Computed values

Crystal, Space group, Theory, Result
NpO6Yb2, "P4_2/mnm, No. 136", r2SCAN+U, mean Bader charge (Yb) 2.19 e; mean Bader charge (Np) 2.86 e; mean Bader charge (O) -1.21 e
KNaCaSn, F-43m, r²SCAN, mean Bader charge (K) 0.63 e; mean Bader charge (Na) 0.76 e; mean Bader charge (Ca) 1.28 e; mean Bader charge (Sn) -2.67 e
H3LiS2, "C2/m, No. 12", r2SCAN+rVV10, mean Bader charge (Li) 0.88 e; mean Bader charge (H) 0.08 e; mean Bader charge (S) -0.56 e
Cu2HgMnS4, "I-42m, No. 121", r²SCAN, mean Bader charge (Cu) 0.64 e; mean Bader charge (Hg) 0.58 e; mean Bader charge (Mn) 1.23 e; mean Bader charge (S) -0.77 e
Au3Ba2Ga6, "P-62m, No. 189", r²SCAN, mean Bader charge (Ba) 1.29 e; mean Bader charge (Au) -1.12 e; mean Bader charge (Ga) 0.13 e
RuTa, "Pmma, No. 51", r²SCAN, mean Bader charge (Ta) 1.20 e; mean Bader charge (Ru) -1.20 e
AlBaPdPt, "R3m, No. 160", r²SCAN, mean Bader charge (Ba) 1.27 e; mean Bader charge (Pd) -1.09 e; mean Bader charge (Pt) -1.88 e; mean Bader charge (Al) 1.70 e
Na4InRh3O8, R-3m, r²SCAN, mean Bader charge (Na) 0.87 e; mean Bader charge (In) 1.87 e; mean Bader charge (Rh) 1.28 e; mean Bader charge (O) -1.15 e
AgF6PdZn, "C2/c, No. 15", r²SCAN, mean Bader charge (Ag) 0.93 e; mean Bader charge (Zn) 1.51 e; mean Bader charge (Pd) 1.55 e; mean Bader charge (F) -0.66 e
lead sulphide, "P6_3mc, No. 186", r2SCAN+rVV10, mean Bader charge (Pb) 1.03 e; mean Bader charge (S) -1.03 e
Al5Ni6Zn, "Cmmm, No. 65", r²SCAN, mean Bader charge (Ni) -1.59 e; mean Bader charge (Zn) 0.16 e; mean Bader charge (Al) 1.88 e
MgPt, "Pm-3m, No. 221", r²SCAN, mean Bader charge (Mg) 1.63 e; mean Bader charge (Pt) -1.63 e
Mo6NbW3, "P2_1/m, No. 11", r²SCAN, mean Bader charge (Nb) 0.69 e; mean Bader charge (W) -0.11 e; mean Bader charge (Mo) -0.06 e
C5Ni3Sr4, "C2/m, No. 12", r²SCAN, mean Bader charge (Sr) 1.40 e; mean Bader charge (Ni) -0.21 e; mean Bader charge (C) -1.00 e
La2RhTe, P21/m, r2SCAN+rVV10, mean Bader charge (La) 1.43 e; mean Bader charge (Rh) -1.63 e; mean Bader charge (Te) -1.24 e
BrCl5Cs2Tc, "I4mm, No. 107", r2SCAN+rVV10, mean Bader charge (Cs) 0.87 e; mean Bader charge (Tc) 1.67 e; mean Bader charge (Br) -0.51 e; mean Bader charge (Cl) -0.58 e
TbNbO4, C2/c, r²SCAN, mean Bader charge (Tb) 2.27 e; mean Bader charge (Nb) 2.80 e; mean Bader charge (O) -1.27 e
Au3Ho, "Pmmn, No. 59", r²SCAN, mean Bader charge (Ho) 1.77 e; mean Bader charge (Au) -0.59 e
Ca3NiSr, "Pmn2_1, No. 31", r2SCAN+rVV10, mean Bader charge (Sr) 0.92 e; mean Bader charge (Ca) 0.72 e; mean Bader charge (Ni) -3.09 e
AuCa3Pd8, "R3m, No. 160", r²SCAN, mean Bader charge (Ca) 1.40 e; mean Bader charge (Pd) -0.47 e; mean Bader charge (Au) -0.44 e
B4FeGd, "Pbam, No. 55", r²SCAN, mean Bader charge (Gd) 1.64 e; mean Bader charge (Fe) 0.49 e; mean Bader charge (B) -0.53 e
AlPd3Sn4Sr2, "P-4m2, No. 115", r²SCAN, mean Bader charge (Sr) 1.41 e; mean Bader charge (Pd) -0.94 e; mean Bader charge (Al) 1.09 e; mean Bader charge (Sn) -0.27 e
SrMgZn2Ga, Imm2, r²SCAN, mean Bader charge (Sr) 1.35 e; mean Bader charge (Mg) 1.40 e; mean Bader charge (Zn) -0.76 e; mean Bader charge (Ga) -1.24 e
K3CmAs2S8, "C2/c, No. 15", r2SCAN+rVV10, mean Bader charge (K) 0.84 e; mean Bader charge (Cm) 1.89 e; mean Bader charge (As) 1.21 e; mean Bader charge (S) -0.85 e